Simulation summary

- LiInH4 (space group I-4): r²SCAN density 2.00 g/cm³, energy above competing phases 135 meV/atom, cohesive energy 2.24 eV/atom
- CdI2-type YbI2 (space group P-3m1): GGA-PBE volume 46.1 Å³/atom